{"formula": "Cu(P(CH3)3)(acac) adsorbed on Al/Cu-terminated θ-CuAl2(101)", "case": "acac: acetylacetonate", "xc": "detailed balance with unit sticking on r2SCAN+rVV10//rev-vdW-DF2", "remark": "the same calculation in rev-vdW-DF2 missed its lab check on binding energies; some starts fell apart, so it may be short-lived", "log10 of the desorption rate constant in s⁻¹ (200 °C)": -12.9, "log10 of the desorption rate constant in s⁻¹ (300 °C)": -7.4, "log10 of the desorption rate constant in s⁻¹ (400 °C)": -3.6}
{"formula": "PH3* on Al-terminated Ni2Al3(10-11)", "xc": "detailed balance with unit sticking on optB88-vdW//rev-vdW-DF2", "remark": "the same calculation in rev-vdW-DF2 missed its lab check on binding energies", "log10 of the desorption rate constant in s⁻¹ (200 °C)": 8.0, "log10 of the desorption rate constant in s⁻¹ (300 °C)": 9.2, "log10 of the desorption rate constant in s⁻¹ (400 °C)": 10.0}
{"formula": "AlCl3 on Al-terminated D0₂₃-ZrAl3(110)", "xc": "detailed balance with unit sticking on RPBE//rev-vdW-DF2", "remark": "the same calculation in rev-vdW-DF2 missed its lab check on binding energies", "log10 of the desorption rate constant in s⁻¹ (200 °C)": 2.5, "log10 of the desorption rate constant in s⁻¹ (300 °C)": 4.9, "log10 of the desorption rate constant in s⁻¹ (400 °C)": 6.5}
{"formula": "AlH(CH3)2* on Al-terminated NiAl(100)", "xc": "detailed balance with unit sticking on RPBE//rev-vdW-DF2", "remark": "the same calculation in rev-vdW-DF2 missed its lab check on binding energies; some starts fell apart, so it may be short-lived", "log10 of the desorption rate constant in s⁻¹ (200 °C)": 2.8, "log10 of the desorption rate constant in s⁻¹ (300 °C)": 5.3, "log10 of the desorption rate constant in s⁻¹ (400 °C)": 7.1}